| Crystal | Symmetry | Method | Result |
|---|---|---|---|
| Y3Pd7Si4 | C2/m | r2SCAN meta-GGA | lightness in the CIE L*a*b* color space 75; a* 0.00; CIELAB b* 1; chroma (C*_ab) 1 |
| Zr2CrSi2 | C2/m | r2SCAN meta-GGA | zirconium 4d occupation number per atom 3.1; centroid of the occupied Zr 4d PDOS (E_F = 0) -2.13 eV; chromium 3d occupation number per atom 5.1; centroid of the occupied Cr 3d PDOS (E_F = 0) -2.11 eV; silicon 3p occupation number per atom 3.0; centroid of the occupied Si 3p PDOS (E_F = 0) -3.35 eV |
| Zr2RhGa3 | Cm | r2SCAN meta-GGA | mean Bader charge on zirconium atoms 1.49 e; mean Bader charge on rhodium atoms -1.44 e; mean Bader charge on gallium atoms -0.52 e |
| Hg2NiTeO6 | R-3 | r²SCAN+U | tellurium 5p occupation number per atom 1.2; VBM-referenced center of mass of the occupied Te 5p partial DOS -5.70 eV; oxygen 2p occupation number per atom 5.1; VBM-referenced center of mass of the occupied O 2p partial DOS -2.74 eV |
| C15H9NO2 | P-1 | r²SCAN+rVV10 | electron effective mass m_n* (density of states) 5.7 mₑ; effective conduction band density of states (300 K) 3.4e+20 per cm³; CB1–CB2 separation 0.04 eV; hole mass 6.5 mₑ; valence band DOS mass 6.3 mₑ; N_V (300 K) 4e+20 per cm³ |
| Ta5CrRu4 | P4/mmm | r2SCAN meta-GGA | imaginary part of the dielectric constant due to interband transitions at 0.5 eV 58; imaginary part of the dielectric constant due to interband transitions at 0.75 eV 53; imaginary part of the dielectric constant due to interband transitions at 1 eV 43; imaginary part of the dielectric constant due to interband transitions at 1.25 eV 33; imaginary part of the dielectric constant due to interband transitions at 1.5 eV 29; imaginary part of the dielectric constant due to interband transitions at 2 eV 26 |
| MgPt5Te | P4/mmm | HSE06 hybrid DFT | bandgap calculated with spin–orbit coupling (SOC) 0.00 eV |
| Zr2VTe4 | C2/m | r²SCAN+rVV10 | mean Bader charge on zirconium atoms 1.57 e; mean Bader charge on vanadium atoms 1.06 e; mean Bader charge on tellurium atoms -1.05 e |